TaXeF7 [P1], anion: F; r2SCAN+D4; energy of hydrolysis to HF -1.17 eV per H₂O
SnPbF8 [Cmmm], anion: F; optB86b-vdW; energy of hydrolysis to HF -1.50 eV per H₂O
ZnSbF7 [Imma]; r2SCAN; energy of hydrolysis to HF 0.24 eV per H₂O
PtCoF6 [R-3], anion: F; r2SCAN; energy of hydrolysis to HF -0.21 eV per H₂O